DFT results

At the B2GP-PLYP-D3(BJ)//ωB97X-D3(BJ) level, gas-phase negative ion formation via e⁻ + TaH<sub>2</sub>Cl<sub>2</sub> → TaHCl<sub>2</sub> + H⁻ (remark: not checked against measurements) shows an E<sub>th</sub> (thermochemical, 0 K) of 2.43 eV. At the ωB97M-V//ωB97X-D3(BJ) level, dissociative electron ionisation of an isolated P(O)H<sub>2</sub> molecule into P(O)H⁺, atomic hydrogen and 2 outgoing electrons (remark: not checked against measurements) shows an E<sub>th</sub> (thermochemical, 0 K) of 12.28 eV. At the PBE0-D3(BJ)//ωB97X-D3(BJ) level, the gas-phase electron-impact dissociative ionization TaO(NH<sub>2</sub>) + e⁻ → O⁺ + Ta(NH<sub>2</sub>) + 2e⁻ (remark: not checked against measurements) shows an E<sub>th</sub> (thermochemical, 0 K) of 21.73 eV. According to ωB97M-V//ωB97X-D3(BJ), the gas-phase dissociative ionization e⁻ + SnH(OH)2 → Sn(OH)2 + H⁺ + 2 e⁻ (remark: not checked against measurements) has an E<sub>th</sub> (thermochemical, 0 K) of 14.36 eV. According to r²SCAN-D4//ωB97X-D3(BJ), the gas-phase dissociative ionization e⁻ + Te(OH)(OiPr) → Te(OH) + OiPr⁺ (rearranged) + 2 e⁻ (remark: not checked against measurements) has an E<sub>th</sub> (thermochemical, 0 K) of 7.97 eV. At the CCSD(T)//ωB97X-D3(BJ) level, the gas-phase EI fragmentation pathway CF₃OCHF₂ + e⁻ → CF₃OCF₂ + H⁺ + 2e⁻ (parent molecule: difluoromethyl trifluoromethyl ether) shows an E<sub>th</sub> (thermochemical, 0 K) of 18.08 eV. At the ωB97M-V//ωB97X-D3(BJ) level, the gas-phase dissociative electron attachment e⁻ + BF2Br → BFBr⁻ + F (remark: not checked against measurements) shows an E<sub>th</sub> (thermochemical, 0 K) of 5.48 eV. At the CCSD(T)//ωB97X-D3(BJ) level, the gas-phase electron-impact dissociative ionization GaH + e⁻ → Ga⁺ + H + 2e⁻ (remark: not checked against measurements) shows an E<sub>th</sub> (thermochemical, 0 K) of 8.78 eV.